Calculated properties

## VNbO₄ [No. 109], spins ferromagnetic
PBEsol results
heat of formation: -2.56 eV per atom

## WMoN2 [P-6m2]
PBE results
density of states within about 0.2 eV of the Fermi energy: 0.546 states/eV per atom
average Fermi velocity: 6.151 10⁵ m/s

## AgBi₂S₃Br [No. 11], +2.4% uniaxial strain along [100], other dimensions held
PBEsol results
average electron effective mass: 0.28 m_e

## Al3PAsSb [P3m1]
PBE+D3 results
heat of formation: -0.39 eV per atom

## TiAl [No. 166]
WC results
density of states within about 0.2 eV of the Fermi energy: 1.127 states/eV per atom
average Fermi velocity: 2.855 10⁵ m/s

## TiWO5 [Amm2]
r2SCAN results
V/N: 12.9 Å^3/atom

## InGaSe2 [R3m], +3% uniaxial strain along [1-100]
LDA results
lowest zone-center optical phonon frequency (negative if imaginary): 46.44 1/cm

## rutile-type RuO₂, +2.4% biaxial strain in the (001) plane, other dimensions held
r2SCAN results
average distance from each atom to its closest neighbor: 1.977 Å
smallest first-neighbour distance of oxygen: 1.977 Å
longest O–X distance (X = first-shell neighbor): 2.008 Å

## MoSSe, isolated sheet, -0.75% uniaxial strain in its plane, at right angles to a shortest lattice vector
PBE results
remark: doubtful
ionization energy: 6.00 eV

## RbKMg₂F₆ [No. 123], -2.4% biaxial strain in the (001) plane
HSE06@PBE results
calculated lowest direct band-gap energy E_dir: 10.01 eV

## CuPt-ordered In2PAs [R3m]
PBEsol results
remark: doubtful
Voigt–Reuss–Hill shear modulus: 27.80 GPa
Young's modulus (Voigt–Reuss–Hill average): 72.02 GPa
stiffness matrix element C11: 101.9 GPa
stiffness matrix element C12: 42.92 GPa
stiffness matrix element C13: 32.34 GPa
stiffness matrix element C33: 108.4 GPa

## SnSi4C5 [R3m], +0.75% biaxial strain in the (10-10) plane
PBEsol results
V/N: 11.5 Å^3/atom